DFT results

At the r2SCAN+rVV10 level, MgAl2Se4 in R-3m shows a mass-specific heat capacity at 300 K of 0.404 J/g·K.

At the r2SCAN meta-GGA level, zinc-blende GeSi in F-43m shows a mass-specific heat capacity at 300 K of 0.427 J/g·K.